First-principles data

Compound, Symmetry, System, Theory, Result
Hg2ZnTe3, Imm2, +3% uniaxial strain along [010], PBE, lattice parameter a 4.594 Å; unit-cell edge length b 14.17 Å; c-axis length 6.380 Å; crystallographic density Dx 6.790 g/cm^3; average nearest-neighbor distance 2.760 Å; min. Te–1NN distance 2.698 Å
zirconium germanate, Cmmm, -, PBE, lowest zone-centre optic mode frequency (negative when imaginary) 131.9 cm^-1
NiAl7, P-6m2, +2.25% biaxial strain in the (0001) plane, PBEsol, calculated E_gap 0.0 eV
SiGeN2O, Cc, under uniaxial strain of +2% in the [100] direction, PET-MAD-S 1.6+D3(BJ) (machine-learned potential), strain energy Es 3.270 meV/atom; applied uniaxial stress (σ > 0 for tension) 4.211 GPa